First-principles data

r²SCAN predicts that the (010) facet of orthorhombic YAsSe (Pnma, orthorhombic) (slab thickness = 3.9 Å) has an ionisation energy of 5.27 eV.

r²SCAN predicts that neutral V_K in rhombohedral KBr3 (R-3m, rhombohedral) (32-site supercell, μ_Br at the Br-rich limit) has an E_f of 0.38 eV.

PBEsol gives trigonal ZrTiNb2Mn8 (P3m1, trigonal) a bulk modulus K of 245 GPa.

HSEsol predicts that the (001) facet of tetragonal Ir5Rh4 (I4/mmm, tetragonal) (slab thickness = 7.6 Å) (remark: doubtful: it includes the strain energy of another functional's geometry) has a γ_surf of 3.51 J/m^2.

r²SCAN predicts that Ag_Cd (next to 4 S) in tetragonal Mg2Cd3S4Te (I-4m2, tetragonal) (1 out of 15) has a lattice parameter along the a axis of 4.181 Å, a unit-cell parameter c of 29.63 Å, an average nearest-neighbor distance at the 4-coordinate dopant site of 2.576 Å and a ΔV/V (per-atom volumes) of -0.260 %.

PBEsol gives Lu_Pt in MgAgAs-type TiPtGe (6.25% Lu doping) (remark: doubtful: the cell's symmetry or starting geometry may have kept it from a lower structure) a net spin magnetisation per cell of 3 μB and a largest single-site spin moment (m_max) of 0.599 μB.

PBEsol+DMFT gives hexagonal TiMoCN (P63mc, hexagonal) a maximum dynamically screened moment of a d shell in the paramagnetic state of 0.199 μB and a max. d-shell μ_inst of 1.727 μB.

PET-OMat-S (machine-learned potential) predicts that monoclinic Sc2Fe2CSn2 (C2/m, monoclinic) has a Voigt–Reuss–Hill shear modulus of 41.35 GPa, a Hill Young's modulus EH of 107.7 GPa, a Hill-averaged Poisson ratio of 0.302, a polycrystalline longitudinal sound velocity of 4.794 km s⁻¹, a S-wave velocity of the polycrystalline material of 2.553 km s⁻¹ and a θD^el of 331.1 K.

r²SCAN predicts that Ta2O5 (Pbam) has a conduction-band effective mass of 0.73 m_e.

r²SCAN predicts that the (100) facet of orthorhombic Pt2GeSi (Pmc21, orthorhombic) (slab thickness = 9.1 Å) has a vacuum work function of 4.93 eV.

r²SCAN predicts that tetragonal HfZr3NbN5 (I4mm, tetragonal) (remark: doubtful) has a mean density of states in a window of roughly ±0.2 eV centred on EF of 0.337 states/eV per atom.

HISS predicts that a neutral Ni vacancy in Mo3Ru2Ni (P-6m2) (54-atom cell) has a mean density of states in a window of roughly ±0.4 eV centred on EF of 0.588 states/eV per atom.